{"compound": "TiTaN₂", "space_group": "I4₁/amd, no. 141", "system": "Al diffusing by the vacancy mechanism, ordered compound, not a random alloy, X_N–V_N pair (X = migrating atom)", "method": "DFT (r2SCAN)", "Q_Bader(Al), lowest-energy state [e]": 0.32, "magnetic moment of the aluminum atom in the minimum-energy configuration [μB]": 0.0, "ground-state relaxation volume [Å³]": 11.7, "d_min(Al-Ti) in the lowest-energy configuration [Å]": 2.27, "d_min(Al-Ta) in the lowest-energy configuration [Å]": 2.44, "d_min(Al-N) in the lowest-energy configuration [Å]": 2.85}
{"compound": "aqueous cleavage of the Si-N bond of Si(NHSiH3)2F-NHSiH3 (a cluster model of silicon nitride) by water (helped by NH4⁺)", "system": "with 3 extra explicit water molecules and 1 M etchant, via an associative route", "method": "LC-ωPBE-D3(BJ)/SMD//B3LYP-D4", "remark": "this method missed its lab check", "Gibbs free energy of association of the separated reactants into the reactant complex at 25 °C [kJ/mol]": 30.4, "activation free energy from the separated reactants to the first transition state (Si–O bond formation) at 25 °C [kJ/mol]": 60.4, "free energy of intermediate 1 (adduct) at 25 °C with respect to the separated reactants [kJ/mol]": 43.1, "G_rel of intermediate 2 (adduct, 25 °C, reference: reactants at infinite separation) [kJ/mol]": 69.7, "Gibbs free energy of the third intermediate (adduct) relative to the separated reactants at 25 °C [kJ/mol]": 67.7, "free energy ΔG of the fourth reaction intermediate referenced to infinitely separated reactants (adduct, 25 °C) [kJ/mol]": 18.7}